Computed values

| crystal | theory | oxygen-carbon distance in the activated complex (bond being broken) [Å] | imaginary frequency of the transition state (magnitude, rigid slab) [cm-1] | total net Bader charge of the adsorbed species in the TS geometry [e] | zero-point energy correction to the forward activation energy [eV] |
|---|---|---|---|---|---|
| O abstraction from adsorbed cyclo[CH(O)CHCHCHCH] by the Ru(10-11) surface to form Cp(ads) and O(ads) | rev-vdW-DF2 | 1.96 | 372 | -1.07 | -0.09 |